With PET-OMat-S+D3(BJ) (machine-learned potential), we obtain for BaSrSi (Pnma, orthorhombic) a ΔHf of -0.39 eV/atom. With PBEsol, we obtain for Sb_i^0 in Hf2ZrNi4Sb4 (I-42m, tetragonal) (33-atom cell, from the pure elements) a formation enthalpy of 1.58 eV. Calculations on O_i^0 in Hf4C3S (R-3m, rhombohedral) (32-atom cell) with HSE06 yield a near-Fermi-level density of states (DOS, window half-width ≈ 0.4 eV) of 0.147 states/eV per atom. Calculations on Ca2Ni3O8 (C2/m, monoclinic) with SevenNet-0 (machine-learned potential) yield a cell volume per atom of 11.5 Å³/atom. Calculations on H_i^0 in Ge7Si4C (Cm, monoclinic) (36-atom cell) with r2SCAN yield a near-Fermi-level density of states (DOS, window half-width ≈ 0.4 eV) of 0.098 states/eV per atom. Calculations on V_Ga^0 in RhCoZnGa (F-43m, cubic) (32-atom cell) with SOGGA11 (remark: doubtful) yield a near-Fermi-level density of states (DOS, window half-width ≈ 0.4 eV) of 1.109 states/eV per atom. With TM, we obtain for Cu2HgIn2S5 (Cm, monoclinic) (remark: doubtful: it includes the strain energy of another functional's geometry) a ΔHf of -0.39 eV/atom. With r²SCAN+rVV10, we obtain for V_Cs^0 in Cs2SrMgBi2 (P-4m2, tetragonal) (24-atom cell, from the pure elements) a formation enthalpy of 2.45 eV.